Calculated properties

Within RPBE//rev-vdW-DF2, CH3CH(CH3)OH* → CH3CH(CH3)O* + H* on Ru(0001) at a DMBD precoverage of 1.3 nm⁻² (1.59 nm² cell, dmbd: 2,3-dimethylbutadiene) (remark: any barrier to entering the layer is left out) is found to have a transition-state energy referenced to the vapor-phase reactant of 0.82 eV.
Within RPBE//rev-vdW-DF2, dissociation of adsorbed H2O2 into 2 adsorbed OH on Rh(111) at an O precoverage of 11.9 nm⁻² (lateral cell area: 1.01 nm²) (remark: any barrier to entering the layer is left out) is found to have a transition-state energy referenced to the vapor-phase reactant of 0.42 eV.
CH3CH2OH(ads) → CH3CH2O(ads) + H(ads) on Mo(110) at an I precoverage of 5.3 nm⁻² (lateral cell area: 1.12 nm²) was studied in r2SCAN+rVV10//rev-vdW-DF2 (remark: the same calculation in rev-vdW-DF2 missed its lab check on clean surfaces' barriers; the layer rearranges into a higher form than its reference, and a lower one may exist; any barrier to entering the layer is left out), where its transition-state energy referenced to the vapor-phase reactant equals -0.43 eV.
the reaction Ir(Me-amd)(CO)2* → Ir(CO)2* + Me-amd* on Ir(111) precovered with 6.2 CH3 per nm² (1.61 nm² cell, Me-amd: N,N'-dimethylacetamidinate) was studied in RPBE//rev-vdW-DF2 (remark: a lower path may have been missed; the saddle is mainly another motion than the bond's breaking), where its transition-state energy referenced to the vapor-phase reactant equals 3.10 eV.